Simulation summary

The reaction [C5H4N]* + Ru(dmbd)(CO)3 → [C5H4N]Ru(dmbd)(CO)2* + CO (Ru(dmbd)(CO)3 = tricarbonyl(2,3-dimethylbutadiene)ruthenium) at a full inhibitor layer of pyridine (bound by pyridine → C5H4N* + ½ H2; 4.5 per nm²) on pristine (100) surface of TiN (1.78 nm² cell) was studied in rev-vdW-DF2//r²SCAN+rVV10 (remark: not checked against measurements; a structure isn't fully relaxed; from a constrained structure, not a true saddle), where its apparent activation energy relative to the separated reactants equals 5.87 eV.
Within optB88-vdW//r²SCAN+rVV10, the reaction O-H* + HfCp(NMe2)3 → O-Hf(C5H5)(NMe2)2* + HNMe2 (HfCp(NMe2)3 = (cyclopentadienyl)tris(dimethylamido)hafnium) at a full inhibitor layer of butylphosphonic acid (bound by BuPO3H2 + OH* → PC4H10O3* + H2O; 3.3 per nm²) on a-HfO2 (6.7 OH/nm²) (1.19 nm² cell) (remark: not checked against measurements; from a constrained structure, not a true saddle; one patch of a glass that a learned potential made) is found to have an apparent activation energy relative to the separated reactants of 3.70 eV, an E_TS − E_IS, with the adsorbed state as initial state (IS) of 4.84 eV and a change in transition-state energy due to the inhibitor (inhibited − uninhibited, most favorable site on each) of 5.43 eV.
The reaction Si-O + HCl → Si-Cl + H-O of one molecule with one Si-O bond in non-crystalline SiO2 with 1 mol of OH per 6 mol of Si (simulation cell Si36O75H6) (at one 1.64 Å bond picked as typical, with the attacked Si bonded to 4 O, and the leaving O to 2 Si at an angle of 132° to the bond) was studied in PBE0-D3(BJ) on r²SCAN+rVV10 geometries (remark: barely checked against measurements; the glass is a bond-switching model; probably about 0.2 eV too low, to judge by coupled cluster on molecules; the highest of 2 saddles; includes a lasting rearrangement of the glass), where its E_TS (vs. free gas + empty glass) equals 1.74 eV.
The reaction Hf(OtBu)4 → C16H35HfO4* + H* (by C-H scission; Hf(OtBu)4 = tetrakis(tert-butoxo)hafnium) at a full inhibitor layer of butanethiol (bound by BuSH → C4H9S* + ½ H2; 6.1 per nm²) on clean Cu(111) (1.48 nm² cell) was studied in rev-vdW-DF2//r²SCAN+rVV10 (remark: not checked against measurements; a surface atom is drawn up, over an unknown barrier; from a constrained structure, not a true saddle), where its apparent activation energy relative to the separated reactants equals 3.79 eV, its E_TS − E_IS, with the adsorbed state as initial state (IS) equals 4.30 eV and its change in transition-state energy due to the inhibitor (inhibited − uninhibited, most favorable site on each) equals 3.32 eV.
Within optB88-vdW//r²SCAN+rVV10, the reaction MoCl5 → MoCl4* + Cl* at a full inhibitor layer of pinacolborane (bound by HBpin → BC6H12O2* + ½ H2; 2.6 per nm²) on clean Mo(110) (1.54 nm² cell) (remark: not checked against measurements; an unconfirmed saddle) is found to have an apparent activation energy relative to the separated reactants of -0.34 eV.
Within rev-vdW-DF2//r²SCAN+rVV10, the reaction Hf(NMe2)4 → Hf(NMe2)3* + NMe2* (Hf(NMe2)4 = tetrakis(dimethylamido)hafnium) at a full inhibitor layer of (dimethylamino)trimethylsilane (bound by SiMe3(NMe2) → SiC3H9* + C2H6N*; 1.3 per nm²), less one molecule per cell, on bare C54-TiSi2(001) (1.57 nm² cell) (remark: not checked against measurements; the slab has a lower form) is found to have an apparent activation energy relative to the separated reactants of -2.48 eV, an E_TS − E_IS, with the adsorbed state as initial state (IS) of 0.19 eV, a change in transition-state energy due to the inhibitor (inhibited − uninhibited, most favorable site on each) of 0.13 eV and an adsorbed-product state energy with respect to the isolated reactants of -2.79 eV.
The reaction [C2H3O2]* + MoF6 → F* + [C2H3O2]MoF5* at a full inhibitor layer of acetic acid (bound by AcOH → C2H3O2* + ½ H2; 7.4 per nm²) on clean W(110) (1.48 nm² cell) was studied in rev-vdW-DF2//r²SCAN+rVV10 (remark: not checked against measurements), where its apparent activation energy relative to the separated reactants equals 2.08 eV and its adsorbed-product state energy with respect to the isolated reactants equals -0.40 eV.
The reaction N-H* + HfCl4 → N-HfCl3* + HCl at a full inhibitor layer of butanoic acid (bound by nPrCOOH + NH2* → C4H7O2* + NH3; 4.3 per nm²) on amorphous Si3N4 film surface with NH2 and NH site densities of 4.3 and 4.3 nm⁻², respectively (1.16 nm² cell) was studied in r²SCAN+rVV10 (remark: not checked against measurements; from a constrained structure, not a true saddle; its edge-sharing tetrahedra may be unusually reactive; one patch of a glass that a learned potential made; the slab has a lower form; the true top may be higher), where its apparent activation energy relative to the separated reactants equals 0.24 eV, its E_TS − E_IS, with the adsorbed state as initial state (IS) equals 1.45 eV and its change in transition-state energy due to the inhibitor (inhibited − uninhibited, most favorable site on each) equals 1.53 eV.
Within r²SCAN+rVV10, the reaction O-H* + HfCl4 → O-HfCl3* + HCl at a full inhibitor layer of butylphosphonic acid (bound by BuPO3H2 + OH* → PC4H10O3* + H2O; 3.4 per nm²), less one molecule per cell, on a-TiO2 (4.1 OH/nm²) (1.46 nm² cell) (remark: not checked against measurements; from a constrained structure, not a true saddle; one patch of a glass that a learned potential made; the products lie above the transition state; the reference layer relaxed to a lower form) is found to have an apparent activation energy relative to the separated reactants of 0.52 eV and a change in transition-state energy due to the inhibitor (inhibited − uninhibited, most favorable site on each) of 1.99 eV.
Within rev-vdW-DF2//r²SCAN+rVV10, the reaction HfCp(NMe2)3 → C11H22HfN3* + H* (by C-H scission; HfCp(NMe2)3 = (cyclopentadienyl)tris(dimethylamido)hafnium) at a full inhibitor layer of isopropanol (bound by iPrOH → C3H7O* + ½ H2; 3.8 per nm²), less one molecule per cell, on clean Ru(0001) (1.57 nm² cell) (remark: not checked against measurements; an unconfirmed saddle; the inhibitors move aside, over an unknown barrier) is found to have an apparent activation energy relative to the separated reactants of -0.48 eV, an E_TS − E_IS, with the adsorbed state as initial state (IS) of 0.59 eV and a change in transition-state energy due to the inhibitor (inhibited − uninhibited, most favorable site on each) of 1.85 eV.
Within r²SCAN+rVV10, the reaction O-H* + HfCp(NMe2)3 → O-Hf(C5H5)(NMe2)2* + HNMe2 (HfCp(NMe2)3 = (cyclopentadienyl)tris(dimethylamido)hafnium) at a full inhibitor layer of butylphosphonic acid (bound by BuPO3H2 + OH* → PC4H10O3* + H2O; 3.4 per nm²), less one molecule per cell, on amorphous SiO2 with 4.1 OH per nm² (1.45 nm² cell) (remark: not checked against measurements; a spectator ligand has slipped on or left its metal; one patch of a glass that a learned potential made; the slab has a lower form) is found to have an apparent activation energy relative to the separated reactants of 0.08 eV, an E_TS − E_IS, with the adsorbed state as initial state (IS) of 1.11 eV, a change in transition-state energy due to the inhibitor (inhibited − uninhibited, most favorable site on each) of 1.67 eV, an adsorbed-product state energy with respect to the isolated reactants of -0.28 eV and a ΔE, separated reactants → separated products of -0.33 eV.
Within r²SCAN+rVV10, the reaction [C2H3O2]* + Ru(EtCp)2 → EtCp* + [C2H3O2]Ru(EtCp)* (Ru(EtCp)2 = bis(ethylcyclopentadienyl)ruthenium) at a full inhibitor layer of acetic acid (bound by AcOH + OH* → C2H3O2* + H2O; 5.7 per nm²), less one molecule per cell, on wurtzite CoO(0001) with 5.7 bridging OH per nm² (a model of cobalt's native oxide) (1.40 nm² cell) (remark: not checked against measurements; from a constrained structure, not a true saddle) is found to have an apparent activation energy relative to the separated reactants of 3.66 eV and an E_TS − E_IS, with the adsorbed state as initial state (IS) of 4.50 eV.
Within PBE0-D3(BJ) on r²SCAN+rVV10 geometries, the reaction Si-O + HF → Si-F + H-O of one molecule with one Si-O bond in amorphous Si4O5N2 (at one 1.62 Å bond picked as typical, with the attacked Si bonded to 4 O, and the leaving O to 2 Si at an angle of 131° to the bond) (remark: barely checked against measurements; a learned potential made the glass; probably about 0.2 eV too low, to judge by coupled cluster on molecules) is found to have an E_TS (vs. free gas + empty glass) of 1.14 eV and an E_TS − E(lowest state of the molecule beside the bond) of 1.56 eV.
The reaction Si-O + HF → Si-F + H-O of one molecule with one Si-O bond in OSG (SiCOH) with one methyl group per three Si atoms (modeled as Si30C10O55H30) (at one 1.64 Å bond picked for a low transition state, with the attacked Si bonded to 3 O and 1 C, and the leaving O to 2 Si at an angle of 124° to the bond) was studied in r²SCAN+rVV10 (remark: barely checked against measurements; the glass is a bond-switching model; probably about 0.2 eV too low, to judge by coupled cluster on molecules), where its E_TS (vs. free gas + empty glass) equals 0.51 eV and its E_TS − E(lowest state of the molecule beside the bond) equals 0.93 eV.
Within rev-vdW-DF2//r²SCAN+rVV10, the reaction O-H* + Ru(PhEt)(Et-chd) → O-Ru(Et-chd)(PhEt·H)* (Ru(PhEt)(Et-chd) = (1-ethyl-1,4-cyclohexadiene)(ethylbenzene)ruthenium) on Cu native-oxide surrogate, Cu2O(100) with 5.6 bridging OH per square nanometer (1.43 nm² cell) (remark: r2SCAN+rVV10 missed its lab check on barriers; a lower path may exist) is found to have an apparent activation energy relative to the separated reactants of 0.75 eV.
The reaction Si-H + HBr → Si-Br + H2 of one molecule with one Si-H bond in a-SiCN:H with 39 at.% H (modeled as Si36N22C28H54) (mean over 3 typical bonds) was studied in rev-vdW-DF2 on r²SCAN+rVV10 geometries (remark: barely checked against measurements; the glass is a bond-switching model; probably about 0.2 eV too low, to judge by coupled cluster on molecules), where its E_TS (vs. free gas + empty glass) equals 0.78 eV and its E_TS − E(lowest state of the molecule beside the bond) equals 1.26 eV.